Calculated properties

According to DFT-PBEsol, CoGeIrTi in I-4m2, tetragonal has a formation energy of -0.60 eV/atom.
According to DFT (r2SCAN), AgAlO2 in Pna21 has a formation energy of -2.10 eV/atom.
According to DFT (r2SCAN), BrILi2 in Cm, monoclinic has a formation energy of -1.66 eV/atom.
At the hybrid DFT (HSE06) level, Hf3PdNi2Al3 in P-62m (remark: doubtful: it includes the strain energy of another functional's geometry) shows a formation energy of -0.72 eV/atom.
At the DFT (r2SCAN) level, InLaOSe2 in P4/nmm, tetragonal shows a formation energy of -2.07 eV/atom.
According to SevenNet-l3i5+D3(BJ) (machine-learned potential), orthorhombic zinc germanium dinitride in Pna2_1, orthorhombic has a formation energy of -0.33 eV/atom.
At the WC level, Ba3Fe2O8 in R-3m, rhombohedral (remark: doubtful: it includes the strain energy of another functional's geometry) shows a formation energy of -2.16 eV/atom.
At the rev-vdW-DF2 level, Sb3ScSe4Te2 in Pm, monoclinic shows a formation energy of -0.58 eV/atom.
At the hybrid DFT (HSE06) level, AuC2Co2La4Pd in I4/mmm, tetragonal shows a formation energy of -0.35 eV/atom.
According to DFT-PBEsol, TaTi5Fe2 in P-4m2 has a formation energy of -0.08 eV/atom.
At the DFT (LDA) level, In3AlAs4 in P3m1 (remark: doubtful: it includes the strain energy of another functional's geometry) shows a formation energy of -0.25 eV/atom.
According to DFT (r2SCAN), Ga4TbTi2 in I4/mmm, tetragonal (remark: doubtful) has a formation energy of -0.59 eV/atom.
According to SevenNet-0 (machine-learned potential), AsO16P2SbSc4 in Immm, orthorhombic has a formation energy of -2.35 eV/atom.
According to DFT (LDA), AlGa3SSeTe2 in Cm, monoclinic (remark: doubtful: it includes the strain energy of another functional's geometry) has a formation energy of -0.50 eV/atom.
According to r2SCAN+D3(BJ)-ATM, MoNbSe6W in Cm, monoclinic has a formation energy of -0.78 eV/atom.
At the hybrid DFT (HSE06) level, LaNbSi3 in P6_3/mmc, hexagonal (remark: doubtful: it includes the strain energy of another functional's geometry) shows a formation energy of -0.71 eV/atom.
According to r2SCAN+SOC, Ag5Pt4 in I4/mmm, tetragonal (remark: doubtful: it includes the strain energy of another functional's geometry) has a formation energy of 0.02 eV/atom.
According to hybrid DFT (HSE06), Mo3Nb2Ta in Cmmm, orthorhombic (remark: doubtful: it includes the strain energy of another functional's geometry) has a formation energy of -0.09 eV/atom.
According to DFT (LDA), NbS8Ta3 in R-3m, rhombohedral (remark: doubtful: it includes the strain energy of another functional's geometry) has a formation energy of -1.26 eV/atom.
According to revTPSS, N5TiZr4 in R-3m, rhombohedral (remark: doubtful: it includes the strain energy of another functional's geometry) has a formation energy of -1.83 eV/atom.
At the PET-OMAD-S (machine-learned potential) level, Bi2ZnZr6 in P-62m, hexagonal shows a formation energy of -0.37 eV/atom.
At the DFT-PBEsol level, Mg4Ag4BiSb3 in I4mm shows a formation energy of -0.20 eV/atom.
At the DFT (r2SCAN) level, PtSbSe in Pmn2_1, orthorhombic shows a formation energy of -0.45 eV/atom.
According to DFT (LDA), Pt8Ti in I4/mmm, tetragonal (remark: doubtful: it includes the strain energy of another functional's geometry) has a formation energy of -0.46 eV/atom.